{"compound": "non-crystalline TiO2 with 4.1 surface OH groups per square nanometer", "system": "reaction [C2H5O]* + HfCl4 → Cl* + [C2H5O]HfCl3 at a full inhibitor layer of ethanol (bound by EtOH + OH* → C2H5O* + H2O; 4.1 per nm²), 10 Pa gas pressure, 1.46 nm² cell", "method": "transition-state theory on HSE06-D3(BJ)//r2SCAN+rVV10", "remark": "not checked against measurements; a higher saddle may lie on the way; no saddle was found; one patch of a glass that a learned potential made; the products lie above the transition state; with estimated vibrations", "log10 of the reaction probability per collision (250 °C)": 0.0}
{"compound": "gas-phase silylation Ir(CH2CHCHCH2)Cp + SiH4 → Ir(CH2CHCHCH2)(SiH3) + CpH", "method": "transition-state theory with Eckart tunneling on ωB97M-V//ωB97X-D3(BJ)", "remark": "not checked against measurements; in ωB97M-V at 300 °C it's limited by the products' separation, so only an upper bound", "log10 of the reaction probability per collision (100 °C, high-pressure limit)": -25.7, "log10 of the reaction probability per collision (200 °C, high-pressure limit)": -19.6, "log10 of the reaction probability per collision (300 °C, high-pressure limit)": -15.7, "log10 of the reaction probability per collision (400 °C, high-pressure limit)": -13.3}